Calculated properties

Crystal	Space group	System	Method	Remark	Result	experiment
PbSnCd2PAs3	P1, #1	ε_biax = +3% in the (001) plane	DFT-PBEsol	-	volume 29 Å³/atom	-
In5Au3Ag3Pd	P3m1, #156	-	vdW-DF2	doubtful: it includes the strain energy of another functional's geometry	formation energy 0.2 eV/atom	-
PdCo	R-3m, #166	pressurized to 9 GPa	BLYP+SOC	-	net magnetic moment 1.0 μB/atom	PdCo (phase not stated) at ambient pressure: saturation moment per atom = 1.16 μB
PtNi2Co2Fe	Amm2, #38	Amm2 ordering, 50% unlike pairs	PET-OMat-S (machine-learned potential)	-	energy relative to the Cm order 8.436 meV/atom	-
SnSr3Se	Pm-3m, #221	-	B1WC	-	volume 38 Å³/atom	-
NbTi2N3	Immm, #71	-	DFT-r2SCAN	-	lattice constant a 3.032 Å; lattice constant b 4.302 Å; lattice constant c 9.151 Å; density 6.419 g/cm³; mean distance to the nearest neighbour 2.122 Å; shortest distance from N to its first shell of neighbours 2.110 Å	-
Be2Mg3Se2Te3	R3m	-2% biaxial strain in the (0001) plane	DFT-r2SCAN	-	volume 26 Å³/atom	-
Fe2Ni3Pd4	C2/m	-	PET-OMat-S (machine-learned potential)	without LO-TO splitting	highest zone-center phonon frequency 231 cm-1	-